Computed values

Compound & Space group & Method & Nearest-neighbor distance averaged over all atoms [Å] & a-axis length [Å] & Average Cd-site bond length (8 nearest neighbors) [Å] \\
\hline
LiRuCd$_{2}$ & Fm$\bar{3}$m & PBE & 2.813 & 6.497 & 2.813 \\